Computed values

r2SCAN+rVV10 predicts that a (0001)-oriented surface of rhombohedral Cs$_2$LiAs$_7$ (#160) (remark: perhaps lowered by a distortion) has a surface energy of 0.28 J/m².
r2SCAN+rVV10 gives a (100)-oriented surface of tetragonal Li$_4$CuZnGe$_2$ (#115) a surface energy of 1.05 J/m².
r2SCAN gives a (001)-oriented surface of triclinic ordered AgIn$_{0.5}$Ga$_{0.5}$Te$_{1.5}$Se$_{0.5}$ (#1) a surface energy of 0.29 J/m².
r2SCAN predicts that a (331)-oriented surface of antifluorite Ca$_2$Si has a surface energy of 0.71 J/m².
r2SCAN gives the (20-21) surface of Mo2P (P-62m) a surface energy of 1.52 J/m².
r2SCAN gives a (111)-oriented surface of cubic VRuP (#216) a surface energy of 2.09 J/m².
r2SCAN+U gives the (121) surface of CoFeO3 (Pnma) a surface energy of 1.46 J/m².
r2SCAN+rVV10 gives a (110)-oriented surface of tetragonal MgCuSb (#120) a surface energy of 0.78 J/m².
r2SCAN predicts that a (01$\bar{1}$2)-oriented surface of rhombohedral Pb$_2$ScSbO$_6$ (#146) (remark: may be polar) has a surface energy of 0.96 J/m².
r2SCAN gives the (20-21) surface of Hf2IrAl3 (P63/mmc) a surface energy of 1.88 J/m².
r2SCAN+rVV10 gives a (210)-oriented surface of orthorhombic SO$_2$Cl$_2$ (#43) a surface energy of 0.11 J/m².
r2SCAN+rVV10 predicts that a (112)-oriented surface of tetragonal MgGaAl$_2$ (#123) has a surface energy of 0.86 J/m².
r2SCAN predicts that a (001)-oriented surface of tetragonal CuAlGeSiAs$_4$ (#82) (remark: may be polar) has a surface energy of 0.92 J/m².
r2SCAN+rVV10 predicts that a (02$\bar{2}$1)-oriented surface of rhombohedral TiSeS (#160) has a surface energy of 0.72 J/m².
r2SCAN predicts that the (01-12) surface of LuAl4C3N (P3m1) has a surface energy of 1.82 J/m².
r2SCAN+rVV10 gives a (0001)-oriented surface of rhombohedral PtTe$_2$ (#166) a surface energy of 0.20 J/m².